Calculated properties

- Ge₄Se₃S (space group P1̄), Si in an interstitial position (Siᵢ), ordered phase of the alloy: DD-RSH-CAM dNN(Si–S) at q = +4 2.14 angstrom, dNN(Si–S) at q = +2 2.14 angstrom, dNN(Si–S) at q = 0 2.15 angstrom, dNN(Si–S) at q = -2 2.12 angstrom